Calculated properties

When Ti2TaPd3Ge3 [No. 38] is calculated with GGA-PBE (remark: doubtful: it includes the strain energy of another functional's geometry), the ΔHf is -0.6 eV per atom.

We ran optB86b-vdW on the ordered Ga1.5Al0.5S3 (010) surface [No. 8] (7.3 Å slab) (remark: doubtful: it includes the strain energy of another functional's geometry) and found that its surface energy per unit area is 0.5 J m-2.

Experiment gives undoped InGaO3 (β-Ga2O3 type, C2/m) a band gap of 3.3 eV (approximate). We ran PBE0@PBE on a neutral Ga-on-In antisite defect (GaIn) (6-fold site) in InGaO3 [No. 8] (supercell of 30 atoms) and found that its calculated max. energy gap near EF is 3.589 eV and its calculated energy separation between the highest filled and lowest empty states is 3.589 eV.

When the Na3As-type Rb3As (0001) surface [No. 194] (16.3 Å slab) is calculated with GGA-PBE (remark: doubtful), the density of electronic states g(E) within roughly 0.2 eV on either side of the Fermi level is 0.148 states/eV per atom.

When Ca4SnPbO8 [No. 10] is calculated with HSE06@PBE, the calculated VBM–CBM gap is 3.1 eV.

We ran GGA-PBEsol on the (11-20) surface of GaAlPSb [R3m] (4.2 Å film) and found that its surface energy per unit area is 0.5 J m-2.

We ran bond-order (force field) on ordered Cd0.75Zn0.25Te [No. 8] and found that its atomic volume is 32 Å³/atom.

We ran MACE-MPA-0 (machine-learned potential) on Ag3Cu3In2 [No. 25] (remark: doubtful: it relaxed to a cell whose proportions differ from the given one's by over 8%) and found that its ΔHf is 0.2 eV per atom.

We ran GGA-PBEsol on a sheet of CrSiTe3 and found that its largest single-site spin moment (m_max) is 3.001 μB.

We ran GGA-PBEsol on YScCu2 [No. 123] and found that its transverse elastic wave velocity in the polycrystal is 2.583 km/s and its θD^el is 325.9 K.

We ran WC on a (001) film of Te (approximately 10 Å thick) (remark: doubtful) and found that its density of electronic states g(E) within roughly 0.2 eV on either side of the Fermi level is 0.663 states/eV per atom.

When the ordered Mg0.25Cd0.75O (010) surface [No. 38] (13.0 Å slab) is calculated with HSE, the calculated VBM–CBM gap is 1.6 eV.